Calculated properties

crystal, space group, case, method, result
RuIn3, P4_2/mnm, -1.5% uniaxial strain along [001], DFT (PBEsol), "energy relative to the unstrained cell 1.235 meV/atom; uniaxial stress, positive in tension -1.147 GPa"
Sn4Se3S, Pm-3m, -, DFT (PBE), lattice constant a 6.005 Å; density 5.704 g/cm³; mean distance to the nearest neighbour 3.003 Å; shortest distance from S to its first shell of neighbours 3.003 Å; longest distance from S to its first shell of neighbours 3.003 Å
ZnIn2Se2Te2, C2, -, r2SCAN meta-GGA, mean electron effective mass 0.14 m_e
NiIn2S4, Fd-3m, -, DFT (PBEsol), net magnetic moment 0.19 μB/atom